WCl6 on the bare molybdenum (110) surface, coverage 0.89 × 10¹⁴ cm⁻², molecular state by r2SCAN+rVV10 (remark: at best metastable, as a reacted form is lower in r2SCAN+rVV10) => net charge of the adsorbed species by Bader partitioning -1.49 e, change in work function on adsorption (ΔΦ) 0.68 eV, absolute value of the Hirshfeld magnetic moment on the adsorbate 1.97 μB
WCl6 on α-quartz SiO2(0001) with 9.7 geminal silanols per nm², coverage 0.70 × 10¹⁴ cm⁻², molecular state by r2SCAN+rVV10 => net charge of the adsorbed species by Bader partitioning 0.00 e, vacuum level shift upon adsorption -0.06 eV
Ir(111) with adsorbed cyclo-C(CHC)CCCHCH by rev-vdW-DF2 => net charge of the adsorbed species by Bader analysis -0.56 e, adsorption-induced work function change at a coverage of one adsorbate per 1.03 nm² -1.07 eV, largest harmonic frequency of the adsorbed species 3127 cm⁻¹
Ru(10-15) with adsorbed cyclo-CH(O)CH2CHCHCHCH by rev-vdW-DF2 => net charge of the adsorbed species by Bader analysis -0.81 e, adsorption-induced work function change at a coverage of one adsorbate per 1.35 nm² -0.58 eV, largest harmonic frequency of the adsorbed species 3077 cm⁻¹
atomic Si adsorbed on Rh(111) precovered with 9.9 Si per nm², 1.01 nm² cell by rev-vdW-DF2 => net charge of the adsorbed species by Bader analysis 0.53 e, ΔΦ_ads 0.03 eV, largest harmonic frequency of the adsorbed species 276 cm⁻¹
Zr(NEtMe)4 adsorbed on amorphous Al2O3 with 7.2 OH per nm², coverage 0.45 × 10¹⁴ cm⁻², molecular state by r2SCAN+rVV10 (remark: one small patch, and a learned potential made the glass; the surface is metastable, as it has a lower form; at best metastable, as a reacted form is lower in r2SCAN+rVV10; a bond of the surface opens) => net charge of the adsorbed species by Bader partitioning 0.05 e, vacuum level shift upon adsorption -0.52 eV
N2O adsorbed on CH3-terminated Si(111), with one CH3 on each top Si atom, coverage 0.87 × 10¹⁴ cm⁻², molecular state by r2SCAN+rVV10 (remark: at best metastable, as a reacted form is lower in r2SCAN+rVV10) => net charge of the adsorbed species by Bader partitioning -0.01 e, vacuum level shift upon adsorption -0.01 eV